1. monoclinic MoO2 (010) with a Zn (0001) overlayer: r2SCAN+rVV10 separation work 0.765 J/m2, minimum distance across the interface d_min 1.86 Å, contact potential difference -1.75 eV